Calculated properties

Q: What does r2SCAN+rVV10 give for cubic GeTe(110) covered by α-Ga(111) (remark: this method failed a lab check: work of separation)?
A: The work of separation is 0.96 J/m².